crystal & system & method & remark & result \\
\hline
Al0.67Sc0.33N (wurtzite), Ca content 8.33% and Hf content 8.33% of cation sites & unstressed single-domain crystal, disorder represented by a single Al24Sc16Hf4Ca4N48 quasirandom cell & r2SCAN+rVV10 & functionals disagree widely & electronic (clamped-ion) part of the piezoelectric coefficient e33 -0.44 C m⁻²; ion-relaxation contribution to e33 3.65 C m⁻² \\
AlN (wurtzite), B content 16.7% of cation sites & (0001) monodomain film, in-plane biaxial strain -3%, a single quasi-random Al40B8N48 configuration & r2SCAN+rVV10 & linear only in small strains; functionals disagree widely & electronic (clamped-ion) part of the piezoelectric coefficient e33 -0.66 C m⁻²; ion-relaxation contribution to e33 0.23 C m⁻² \\
HfO2 in the polar orthorhombic Pca2_1 structure doped with Si at 3.12% of cation sites and containing uncompensated O vacancies at 3.12% of O sites & stress-free, one Hf31SiO62 SQS, monodomain, 1 = long axis, 3 = polarization direction with fluorite as the nonpolar reference & r2SCAN+rVV10 & - & electronic (clamped-ion) part of the piezoelectric coefficient e33 0.59 C m⁻²; ion-relaxation contribution to e33 -2.18 C m⁻²; clamped-ion component C33 of the elastic tensor 445 GPa \\
AlN (wurtzite), Mg content 25% and Sn content 25% of cation sites & unstressed single-domain crystal, disorder represented by a single Al24Mg12Sn12N48 quasirandom cell & r2SCAN+rVV10 & - & electronic (clamped-ion) part of the piezoelectric coefficient e33 -0.44 C m⁻²; ion-relaxation contribution to e33 2.05 C m⁻²; clamped-ion component C33 of the elastic tensor 390 GPa \\
Be-substituted polar orthorhombic HfO2 with Be on 3.12% of cation sites and 1.56% of the O sites vacant to compensate it & stress-free, one Hf31BeO63 SQS, monodomain, 1 = long axis, 3 = polarization direction with fluorite as the nonpolar reference & r2SCAN+rVV10 & - & electronic (clamped-ion) part of the piezoelectric coefficient e33 0.59 C m⁻²; ion-relaxation contribution to e33 -2.22 C m⁻²; clamped-ion component C33 of the elastic tensor 450 GPa \\
orthorhombic (oIII, Pca2_1) Hf0.5Zr0.5O2 with 1.56% of its oxygen sites left vacant without charge compensation & stress-free, one Hf16Zr16O63 SQS, monodomain, 1 = long axis, 3 = polarization direction with fluorite as the nonpolar reference & r2SCAN+rVV10 & - & electronic (clamped-ion) part of the piezoelectric coefficient e33 0.64 C m⁻²; ion-relaxation contribution to e33 -2.34 C m⁻²; clamped-ion component C33 of the elastic tensor 430 GPa \\
polar orthorhombic (Pca21) Hf0.5Zr0.5O2 & one Hf16Zr16O64 quasi-random supercell as a single-domain (011) film, equibiaxial strain of -2%, Voigt axes set with 1 on the long axis and 3 on the polarization vector counted from the fluorite structure & r2SCAN+rVV10 & - & electronic (clamped-ion) part of the piezoelectric coefficient e33 0.66 C m⁻²; ion-relaxation contribution to e33 -2.27 C m⁻²; clamped-ion component C33 of the elastic tensor 462 GPa \\
GaN (wurtzite), Sc content 8.33% of cation sites & (0001) monodomain film, in-plane biaxial strain +1%, a single quasi-random Ga44Sc4N48 configuration & r2SCAN+rVV10 & - & electronic (clamped-ion) part of the piezoelectric coefficient e33 -0.84 C m⁻²; ion-relaxation contribution to e33 2.00 C m⁻²; clamped-ion component C33 of the elastic tensor 420 GPa \\
Ga0.75Sc0.25N (wurtzite), B content 2.08% of cation sites & unstressed single-domain crystal, disorder represented by a single Ga35Sc12BN48 quasirandom cell & r2SCAN+rVV10 & - & electronic (clamped-ion) part of the piezoelectric coefficient e33 -0.88 C m⁻²; ion-relaxation contribution to e33 2.41 C m⁻²; clamped-ion component C33 of the elastic tensor 386 GPa \\
GaN (wurtzite), Ca content 16.7% and Hf content 16.7% of cation sites & (0001) monodomain film, in-plane biaxial strain 0%, a single quasi-random Ga32Ca8Hf8N48 configuration & r2SCAN+rVV10 & - & electronic (clamped-ion) part of the piezoelectric coefficient e33 -0.79 C m⁻²; ion-relaxation contribution to e33 2.21 C m⁻²; clamped-ion component C33 of the elastic tensor 357 GPa \\
GaN (wurtzite), B content 12.5% of cation sites & unstressed single-domain crystal, disorder represented by a single Ga42B6N48 quasirandom cell & r2SCAN+rVV10 & functionals disagree widely & electronic (clamped-ion) part of the piezoelectric coefficient e33 -0.87 C m⁻²; ion-relaxation contribution to e33 1.15 C m⁻² \\
polar orthorhombic (Pca21) HfO2 with Ce on 12.5% of the cation sites & (111) film at -2% biaxial strain, one quasi-random Hf28Ce4O64 cell, single domain, axis 1 the long one and 3 along the polarization as counted from fluorite & r2SCAN+rVV10 & - & electronic (clamped-ion) part of the piezoelectric coefficient e33 0.63 C m⁻²; ion-relaxation contribution to e33 -2.52 C m⁻²; clamped-ion component C33 of the elastic tensor 460 GPa \\